SrPt2SnBi (space group P21/m) by r²SCAN+rVV10 → permittivity at 633 nm (ε1) -5.9, permittivity at 633 nm (ε2) 15
La2Ir2Al (space group C2/c) by r²SCAN → permittivity at 633 nm (ε1) 0.61, permittivity at 633 nm (ε2) 18
NdScSi (space group I4/mmm) by r²SCAN → permittivity at 633 nm (ε1) 2.5, permittivity at 633 nm (ε2) 19
MgAu2Ga (space group P63/mmc) by r²SCAN → permittivity at 633 nm (ε1) -6.9, permittivity at 633 nm (ε2) 21